Calculated properties

harmonic transition-state theory on r2SCAN+rVV10//rev-vdW-DF2 run on the reaction AlH3(N(CH3)3)* → AlH3* + N(CH3)3* on Al/Ir-terminated IrAl(110) precovered with 9.8 F per nm², 1.02 nm² cell (remark: the same calculation in rev-vdW-DF2 missed its lab check on clean surfaces' barriers; the surface itself rearranges; a bond is so stretched that an adsorbate may be little more than its pieces; the layer rearranges into a lower form than its reference; it may split as it lands; the layer has a lower arrangement that the search missed; counts from the reactant's rearranged layer; the search may have missed a lower arrangement of the layer; may include a further rebuilding of the surface; no saddle was found on the path; may be too fast, as any rise to the separated fragments isn't counted) finished: log10 of the rate constant of the forward reaction in s⁻¹ at 200 °C = 4.4, log10 of the rate constant of the forward reaction in s⁻¹ at 300 °C = 6.4, log10 of the rate constant of the forward reaction in s⁻¹ at 400 °C = 7.9
ωB97M-V/SMD//B3LYP-D4 with no outer waters run on the aqueous conversion of [Ta(C3H2O4)(C3H3O4)(OH)3]⁻ (distorted octahedral, singlet, ligand bound by 3 carboxyl O, protonated at carboxyl O) to [Ta(C3H2O4)2(OH)2]⁻ (octahedral, singlet, ligand bound by 4 carboxyl O), balanced by liquid water; ligand, in any protonation state: malonate (remark: not checked against measurements) finished: ΔG° at 25 °C = -17.8 kJ mol⁻¹
r2SCAN+rVV10 run on WO3 glass, reaction W-O + NH3 → W-NH2 + H-O of one molecule with one W-O bond, at one 1.7 Å bond picked as typical, with the attacked W bonded to 5 O, and the leaving O to 1 W (remark: this method missed its lab check on reaction energies; a learned potential made the glass; its cells are open ones, with large voids; the search is unsure in glasses with a metal; the attacked bond doesn't fully break) finished: energy of the product minus that of the free molecule plus the empty glass = -0.43 eV
transition-state theory on HSE06//r2SCAN+rVV10 with r2SCAN+rVV10's prefactor run on lone aluminum adatom on the bare (-111) facet of monoclinic-phase ZrO2 (remark: the same calculation in r2SCAN+rVV10 missed its lab check on barriers) finished: hop frequency per pathway in the easiest direction at 25 °C = 0.0011 s⁻¹, hop frequency per pathway in the easiest direction at 100 °C = 1.8 s⁻¹, hop frequency per pathway in the easiest direction at 250 °C = 8400 s⁻¹, hop frequency per pathway in the easiest direction at 400 °C = 910000 s⁻¹